NiCo$_2$Mn (space group Pmma, no. 51) (uniaxially strained by +2% along [010]) was studied in GGA-PBEsol, where its average DOS within approximately ±0.2 eV of the Fermi level equals 1.683 states/eV per atom, its spin polarization P close to the Fermi level equals 13.71 % and its largest single-site spin moment (m$_{max}$) equals 2.300 μB. ordered Mg$_{0.5}$Zn$_{0.5}$O (space group R3m, no. 160) (-3% equibiaxial strain in (0001)) was studied in PET-MAD-S 1.6+D3(BJ) (machine-learned potential), where its energy relative to the unstrained structure equals 17.54 meV/atom and its average of the two in-plane principal stresses (tension taken as positive) equals -8.297 GPa. Within HSE06 hybrid DFT, MoHfNa$_2$O$_6$ (space group R3, no. 146) is found to have a calculated lowest direct band-gap energy E$_{dir}$ of 3.111 eV. Pt$_3$PdGe$_2$Si$_2$ (space group Pm, no. 6) was studied in GGA-PBE, where its average DOS within approximately ±0.2 eV of the Fermi level equals 0.263 states/eV per atom. Within GGA-PBEsol, ZrSiO4 (space group P321) is found to have a crystallographic density D$_x$ of 2.491 g/cm³, a mean nearest-neighbor separation of 1.757 angstrom, a unit-cell parameter a of 5.330 angstrom, a lattice parameter c of 9.934 angstrom and an average of the 4 shortest interatomic distances from the Zr site of 1.949 angstrom. As measured, ZrSiO4 (phase not stated) has a density of 4.7 g/cm³. VHfO$_4$ (space group P2$_1$, no. 4) was studied in GGA-PBE, where its cell volume per atom equals 11.4 Å³ per atom. Ti3AlN4 (space group R-3m) was studied in MACE-MPA-0 (machine-learned potential), where its wavenumber of the lowest-lying optical phonon at the Brillouin zone centre (negative if imaginary) equals 127.8 cm-1. Within vdW-DF, ordered CdSe$_{0.5}$S$_{0.5}$ (space group P4/mmm, no. 123) is found to have a cell volume per atom of 23.8 Å³ per atom. AlGa$_5$Sb$_6$ (space group P3m1, no. 156) (P = 6 GPa) was studied in GGA-PBE, where its reciprocal of the direction-averaged inverse hole effective mass equals 0.081 m₀. Within optB88-vdW, MoNbSe$_3$Te (space group P3m1, no. 156) (-1% equibiaxial strain in (0001)) is found to have a calculated E$_g$ of 0.00 eV. A sheet of CuO was studied in HSEsol, where its calculated E$_g$ equals 0.00 eV. GaAlBN3 (space group P3m1) (at 1.5 GPa) was studied in HSE06@PBE, where its calculated lowest direct band-gap energy E$_{dir}$ equals 4.637 eV.